Calculations on tetragonal KMgP (P4/nmm, no. 129) with TASK yield a computed excess of the least direct gap over the band gap in TASK of 0.04 eV.
With TASK, we obtain for orthorhombic Ca₂Ge a computed excess of the least direct gap over the band gap in TASK of 0.00 eV.
With TASK, we obtain for triclinic KCdGeAs₂ (P1̄, no. 2) a computed excess of the least direct gap over the band gap in TASK of 0.13 eV.
Calculations on tetragonal ordered Mg₀.₇₅Zn₀.₂₅Se (I4̄2m, no. 121) with TASK yield a computed excess of the least direct gap over the band gap in TASK of 0.00 eV.
Calculations on CdZn3Se4 (I-42m) with TASK yield a computed excess of the least direct gap over the band gap in TASK of 0.00 eV.
With TASK, we obtain for KSnAs (P63mc) a computed excess of the least direct gap over the band gap in TASK of 0.00 eV.
With TASK, we obtain for orthorhombic SrO₃ (Aea2, no. 41) a computed excess of the least direct gap over the band gap in TASK of 0.00 eV.
Calculations on monoclinic Mg₂HgTe₃ (Cc, no. 9) with TASK yield a computed excess of the least direct gap over the band gap in TASK of 0.00 eV.
Calculations on cubic ordered Mg₀.₇₅Cd₀.₂₅Te (P4̄3m, no. 215) with TASK yield a computed excess of the least direct gap over the band gap in TASK of 0.00 eV.
With TASK, we obtain for orthorhombic Mg₂InPN₄ (Pmn2₁, no. 31) a computed excess of the least direct gap over the band gap in TASK of 0.00 eV.
Calculations on monoclinic Ti₂Sn₃O₁₀ (P2₁, no. 4) with TASK yield a computed excess of the least direct gap over the band gap in TASK of 0.00 eV.
Calculations on monoclinic BeGeAsP (Cc, no. 9) with TASK yield a computed excess of the least direct gap over the band gap in TASK of 0.51 eV.
Calculations on rhombohedral Ba₃La₄O₉ (R3, no. 146) with TASK yield a computed excess of the least direct gap over the band gap in TASK of 0.00 eV.
Calculations on SnNbO4 (Cm) with TASK yield a computed excess of the least direct gap over the band gap in TASK of 0.34 eV.
Calculations on layered monoclinic GeS₂ with TASK yield a computed excess of the least direct gap over the band gap in TASK of 0.00 eV.
With TASK, we obtain for Li2ThN2 (P-3m1) a computed excess of the least direct gap over the band gap in TASK of 0.16 eV.